DFT results

r2SCAN+rVV10 run on NaGaP (space group C2/m, no. 12), (001) facet finished: surface energy = 0.33 J/m2
r2SCAN meta-GGA run on NaLuS2 (space group R-3m, no. 166) finished: calculated band gap = 2.68 eV